Simulation summary

At the PBEsol ΔSCF on r²SCAN+rVV10 geometries level, a C atom (bonded to 3 H and C; one of 3 alike) of intact adsorbed dicobalt hexacarbonyl tert-butylacetylene on p(2×2) asymmetric-dimer reconstruction of clean Ge(100) (surface coverage 0.78 nm⁻²) (remark: its lab check passed, but had no case like this; partly dissociated, with a bond stretched by over 18%) shows an E_B(C 1s) (adsorbate-free surface E_vac = 0, calibrated to one experimental line) of 288.79 eV.
At the RPBE ΔSCF on r²SCAN+rVV10 geometries level, a C atom (in C9H21O3Ti; bonded to H, O and 2 C; one of 3 alike) of the adsorbed product of the step Ti(OiPr)4 → Ti(OiPr)3* + OiPr* on bare TiN(100) (coverage 0.86 per nm²) (remark: its lab check passed, but had no case like this; not fully relaxed in its magnetic state; the product may have lower forms; the hole is probably overscreened in this small cell) shows an E_B(C 1s) (E_F = 0, calibrated to one experimental line) of 287.65 eV.
At the r²SCAN ΔSCF on r²SCAN+rVV10 geometries level, a C atom (in a molecule with no bond to the surface; bonded to H, 2 C and Hf; one of 10 alike) of intact adsorbed HfCp2Cl2 on (101) surface of α-cristobalite SiO2 with a single-silanol density of 4.9 nm⁻² (surface coverage 0.61 nm⁻²) (remark: its lab check passed, but had no case like this) shows an E_B(C 1s) (adsorbate-free surface E_vac = 0, calibrated to one experimental line) of 290.51 eV.
At the r²SCAN ΔSCF on r²SCAN+rVV10 geometries level, a C atom (bonded to 3 H and C) of intact adsorbed EtCOOH on hydroxylated monoclinic ZrO2(-111) surface (4.5 bridging OH/nm²) (surface coverage 0.75 nm⁻²) (remark: its lab check passed, but had no case like this; at best metastable, as a reacted form is lower; a bond of the surface opens) shows an E_B(C 1s) (adsorbate-free surface E_vac = 0, calibrated to one experimental line) of 289.91 eV.
At the PBEsol ΔSCF on r²SCAN+rVV10 geometries level, a C atom (bonded to 3 H and Al; one of 2 alike) of intact adsorbed AlMe2Cl on bare Si0.5Ge0.5(100) slab with surface dimers buckled in a p(2 × 2) pattern (surface coverage 0.82 nm⁻²) (remark: its lab check passed, but had no case like this; one random arrangement of the alloy; at best metastable, as a reacted form is lower) shows an E_B(C 1s) (adsorbate-free surface E_vac = 0, calibrated to one experimental line) of 288.36 eV.
According to HSE06 ΔSCF on r²SCAN+rVV10 geometries, a C atom (in C9H17N2Zr; bonded to H, 2 C and Zr; one of 5 alike) of the adsorbed product of the step ZrCp(NMe2)3 → Zr(C5H5)(NMe2)2* + NMe2* on bare (10-10) facet of hexagonal wurtzite ZnO (surface coverage 0.75 nm⁻²) (remark: its lab check passed, but had no case like this; the product may have lower forms) has an E_B(C 1s) (adsorbate-free surface E_vac = 0, calibrated to one experimental line) of 290.60 eV.
At the PBEsol ΔSCF on r²SCAN+rVV10 geometries level, a C atom (bonded to 3 H and C; C-C 1.53 Å) of intact adsorbed GaEt3 on pristine β-Si3N4(0001) (surface coverage 0.67 nm⁻²) (remark: its lab check passed, but had no case like this; the surface is metastable, as it has a lower form; partly dissociated, with a bond stretched by over 18%; at best metastable, as a reacted form is lower) shows an E_B(C 1s) (adsorbate-free surface E_vac = 0, calibrated to one experimental line) of 290.69 eV.
At the r²SCAN ΔSCF on r²SCAN+rVV10 geometries level, a C atom (bonded to 3 H and O) of intact adsorbed MeOH on Pd(111) (clean surface) (surface coverage 0.95 nm⁻²) shows an E_B(C 1s) (E_F = 0, calibrated to one experimental line) of 285.91 eV.
According to r²SCAN ΔSCF on r²SCAN+rVV10 geometries, a C atom (in C2H6Si; bonded to 3 H and Si; one of 2 alike) of the adsorbed product of the step SiMe3* → SiMe2* + Me* (earlier: SiMe3(NMe2) dissociates at its bond to NMe2) on Rh(111) (clean surface) (surface coverage 1.01 nm⁻²) (remark: its lab check passed, but had no case like this; the product may have lower forms) has an E_B(C 1s) (E_F = 0, calibrated to one experimental line) of 283.58 eV.
According to PBEsol ΔSCF on r²SCAN+rVV10 geometries, a C atom (bonded to H and C, and to 2 Ir of the surface) of intact adsorbed C2H2 on Ir(111), with a quarter layer of O in fcc hollows (2×2) (coverage 0.98 per nm²) (remark: a bond of the surface opens) has an E_B(C 1s) (E_F = 0, calibrated to one experimental line) of 283.59 eV.
At the PBEsol ΔSCF on r²SCAN+rVV10 geometries level, a C atom (bonded to O and Co) of intact adsorbed Co(CO)3(NO) on Ru(0001) (clean surface) (surface coverage 0.99 nm⁻²) (remark: its lab check passed, but had no case like this; partly dissociated, with a bond stretched by over 18%) shows an E_B(C 1s) (E_F = 0, calibrated to one experimental line) of 285.86 eV.
According to PBEsol ΔSCF on HSE06 geometries, an added C atom (bonded to 3 H at 1.08 to 1.09 Å and 1 Si at 1.86 Å; 0.3 Å into the amorphous SiO2 from the Si0.75Ge0.25/SiO2 interface at the channel's upper face) at a Si dangling bond (backed by one Ge, one O and one Si) with added CH3 (charge 0; 0.2 Å into the amorphous SiO2 from the Si0.75Ge0.25/SiO2 interface at the channel's upper face) in a stack of HfO2/SiO2 on Si0.75Ge0.25(001) strained to Si (remark: atoms' shifts narrowly missed their lab check; one small model of the interface; the alloy is an ordered stand-in) has a carbon 1s core-electron binding energy (ref. Si0.75Ge0.25 VBM, single-line experimental calibration) of 283.66 eV.
According to PBEsol ΔSCF on r²SCAN+rVV10 geometries, a C atom (in C3H9Si; bonded to 3 H and Si; one of 2 alike) of the adsorbed product of the step SiMe3(NMe2) → SiMe3* + NMe2* on Re(0001) (clean surface) (surface coverage 0.95 nm⁻²) (remark: its lab check passed, but had no case like this; the product may have lower forms) has an E_B(C 1s) (E_F = 0, calibrated to one experimental line) of 283.75 eV.
According to PBEsol ΔSCF on r²SCAN+rVV10 geometries, a C atom (bonded to 3 H and C) of intact adsorbed HNEtMe on Cu(111) (clean surface) (surface coverage 1.14 nm⁻²) (remark: its lab check passed, but had no case like this; the hole is probably overscreened in this small cell) has an E_B(C 1s) (E_F = 0, calibrated to one experimental line) of 284.84 eV.
According to r²SCAN ΔSCF on r²SCAN+rVV10 geometries, a C atom (in C8H10O2Ru; bonded to 3 H and C; one of 2 alike) of the adsorbed product of the step Ru(dmbd)(CO)3 → Ru(dmbd)(CO)2* + CO (dmbd = 2,3-dimethylbutadiene) on hydroxylated (-111) face of monoclinic-phase HfO2 bearing 2.3 terminal and 2.3 bridging OH groups per square nanometer (surface coverage 0.76 nm⁻²) (remark: its lab check passed, but had no case like this; the product may have lower forms) has an E_B(C 1s) (adsorbate-free surface E_vac = 0, calibrated to one experimental line) of 289.77 eV.
According to PBEsol ΔSCF on r²SCAN+rVV10 geometries, a C atom (in C4FeO4; bonded to O and Fe; C-O 1.15 Å, C-Fe 1.75 Å; one of 2 alike) of the adsorbed product of the step Fe(CO)5 → Fe(CO)4* + CO on surface-hydroxylated (0001) α-Al2O3 (areal density of bridging OH = 15.3 nm⁻²) (surface coverage 0.73 nm⁻²) (remark: its lab check passed, but had no case like this; the product may have lower forms; less sure, as electrons probably drifted into a level that the hole pulls down) has an E_B(C 1s) (adsorbate-free surface E_vac = 0, calibrated to one experimental line) of 291.36 eV.
According to r²SCAN ΔSCF on r²SCAN+rVV10 geometries, a C atom (in C4H10AlO; bonded to 3 H and Al) of the adsorbed product of the step AlMe2(OiPr) → AlMe(OiPr)* + Me* on bare Pt(111) (coverage 0.94 per nm²) (remark: its lab check passed, but had no case like this; the program warned about the relaxation's electronic state; the product may have lower forms) has an E_B(C 1s) (E_F = 0, calibrated to one experimental line) of 282.88 eV.
At the r²SCAN ΔSCF on r²SCAN+rVV10 geometries level, a C atom (in C4H13N2OZr; bonded to 3 H and N; one of 4 alike) of the adsorbed product of the step O-Zr(NMe2)3* + H2O → O-Zr(NMe2)2(OH)* + HNMe2 (earlier: Zr(NMe2)4 binds at O-H and loses NMe2 as HNMe2) on hydroxylated hexagonal La2O3(0001), with 10.0 OH per nm² (coverage 0.83 per nm²) (remark: its lab check passed, but had no case like this; one of several forms of this termination; the surface is metastable, as it has a lower form; the product may have lower forms; a little less sure, as it converged slowly) shows an E_B(C 1s) (adsorbate-free surface E_vac = 0, calibrated to one experimental line) of 289.17 eV.
According to RPBE ΔSCF on r²SCAN+rVV10 geometries, a C atom (in C2H5; bonded to 2 H and C, and to Al of the surface; one of 2 alike) of the adsorbed product of the step ZnEt* → Zn* + Et* (earlier: ZnEt2 dissociates at its bond to Et) on Al(111) (clean surface) (surface coverage 0.91 nm⁻²) (remark: its lab check passed, but had no case like this; the product may have lower forms) has an E_B(C 1s) (E_F = 0, calibrated to one experimental line) of 283.30 eV.
At the r²SCAN ΔSCF on r²SCAN+rVV10 geometries level, a C atom (in C2H6Al; bonded to 3 H and Al; one of 2 alike) of the adsorbed product of the step O-H* + AlMe3 → O-AlMe2* + CH4 on hydroxylated rutile SnO2(110) slab, 4.7 terminal OH and 4.7 μ-OH per nm² (surface coverage 0.78 nm⁻²) (remark: its lab check passed, but had no case like this; the product may have lower forms) shows an E_B(C 1s) (adsorbate-free surface E_vac = 0, calibrated to one experimental line) of 288.04 eV.
At the PBEsol ΔSCF on r²SCAN+rVV10 geometries level, a C atom (bonded to 2 H, N and C, and to Mo of the surface) of intact adsorbed Hf(NEt2)4 on Mo(110) (clean surface) (surface coverage 0.65 nm⁻²) (remark: its lab check passed, but had no case like this) shows an E_B(C 1s) (E_F = 0, calibrated to one experimental line) of 285.52 eV.
At the r²SCAN ΔSCF on r²SCAN+rVV10 geometries level, a C atom (in C11H19O2; bonded to O and 2 C; one of 2 alike) of reacted 2,2,6,6-tetramethyl-3,5-heptanedione (enol) (split into C11H19O2 (on Cu) and H (on O)) on bare Cu2O(111) (coverage 0.81 per nm²) (remark: its lab check passed, but had no case like this; another termination may be more stable; the surface is metastable, as it has a lower form; includes a rearrangement of the slab; other products may be lower; less sure, as electrons probably drifted into a level that the hole pulls down) shows an E_B(C 1s) (adsorbate-free surface E_vac = 0, calibrated to one experimental line) of 291.61 eV.
At the r²SCAN ΔSCF on r²SCAN+rVV10 geometries level, a C atom (bonded to 2 H, C and S) of intact adsorbed EtSH on chlorinated rutile TiO2(110), with 2.6 terminal Cl and 2.6 bridging Cl per nm² (surface coverage 0.87 nm⁻²) (remark: its lab check passed, but had no case like this) shows an E_B(C 1s) (adsorbate-free surface E_vac = 0, calibrated to one experimental line) of 291.22 eV.
According to RPBE ΔSCF on r²SCAN+rVV10 geometries, a C atom (in C14H17Ru; bonded to 2 H and 2 C; one of 2 alike) of reacted Ru(EtCp)2 (split into C14H17Ru (on Ta) and H (on Ta)) on Ta(110) (clean surface) (surface coverage 0.81 nm⁻²) (remark: its lab check passed, but had no case like this; other products may be lower; a charge-transfer final state, so the main line may lie higher) has an E_B(C 1s) (E_F = 0, calibrated to one experimental line) of 285.26 eV.
At the PBEsol ΔSCF on r²SCAN+rVV10 geometries level, a C atom (in C11H25HfN3; bonded to H, 2 C and Hf; one of 5 alike) of reacted HfCp(NMe2)3 (turned into C11H25HfN3 (with H2 from the slab, on O)) on hydroxyl-covered β-Ga2O3(010) slab with 5.8 terminal and 5.8 bridging OH per nm² of surface (surface coverage 0.73 nm⁻²) (remark: its lab check passed, but had no case like this; other products may be lower) shows an E_B(C 1s) (adsorbate-free surface E_vac = 0, calibrated to one experimental line) of 289.97 eV.
According to r²SCAN ΔSCF on r²SCAN+rVV10 geometries, a C atom (bonded to 3 H and C; one of 3 alike) of intact adsorbed AlEt3 on bare, unpassivated (10-10) GaN (surface coverage 1.01 nm⁻²) (remark: its lab check passed, but had no case like this; at best metastable, as a reacted form is lower) has an E_B(C 1s) (adsorbate-free surface E_vac = 0, calibrated to one experimental line) of 289.91 eV.
At the PBEsol ΔSCF on r²SCAN+rVV10 geometries level, a C atom (bonded to 2 H, C and Al; one of 3 alike) of intact adsorbed AlEt3 on Si(100)-(2×1) with every dimer capped by one NH2 and one H, the NH2 groups aligned on one side of the row (surface coverage 0.85 nm⁻²) (remark: its lab check passed, but had no case like this) shows an E_B(C 1s) (adsorbate-free surface E_vac = 0, calibrated to one experimental line) of 287.35 eV.
At the PBEsol ΔSCF on r²SCAN+rVV10 geometries level, a C atom (bonded to 3 H and C; one of 3 alike) of intact adsorbed GaEt3 on bare, unpassivated (100) MgO (surface coverage 0.71 nm⁻²) (remark: its lab check passed, but had no case like this) shows an E_B(C 1s) (adsorbate-free surface E_vac = 0, calibrated to one experimental line) of 289.13 eV.
According to r²SCAN ΔSCF on r²SCAN+rVV10 geometries, a C atom (bonded to 3 H and C; one of 6 alike) of intact adsorbed SiH2(NHtBu)2 on bare NiSi (010) substrate (Pnma axes, b < a, c) (surface coverage 0.44 nm⁻²) (remark: its lab check passed, but had no case like this; the thin slab distorts; the surface is metastable, as it has a lower form; the hole is probably overscreened in this small cell) has an E_B(C 1s) (E_F = 0, calibrated to one experimental line) of 285.53 eV.
According to r²SCAN ΔSCF on r²SCAN+rVV10 geometries, a C atom (in C5H16NSi, which has no bond to the surface; bonded to 3 H and N; one of 2 alike) of reacted SiMe3(NMe2) (turned into C5H16NSi (with H from the slab, with no bond to the surface)) on GaAs(100)-(2×2), ending in As dimers with one H each (coverage 0.78 per nm²) (remark: its lab check passed, but had no case like this; other products may be lower) has an E_B(C 1s) (adsorbate-free surface E_vac = 0, calibrated to one experimental line) of 291.77 eV.
At the r²SCAN ΔSCF on r²SCAN+rVV10 geometries level, a C atom (in C6H18N3Ti; bonded to 3 H and N; one of 6 alike) of the adsorbed product of the step Ti(NMe2)4 → Ti(NMe2)3* + NMe2* on bare, unpassivated (110) InP (surface coverage 0.68 nm⁻²) (remark: its lab check passed, but had no case like this; the product may have lower forms) shows an E_B(C 1s) (adsorbate-free surface E_vac = 0, calibrated to one experimental line) of 290.72 eV.
At the PBEsol ΔSCF on r²SCAN+rVV10 geometries level, a C atom (bonded to 3 H and C; one of 4 alike) of intact adsorbed Hf(NEtMe)4 on bare AlN(10-10) (coverage 0.59 per nm²) (remark: its lab check passed, but had no case like this; partly dissociated, with a bond stretched by over 18%; at best metastable, as a reacted form is lower) shows an E_B(C 1s) (adsorbate-free surface E_vac = 0, calibrated to one experimental line) of 289.86 eV.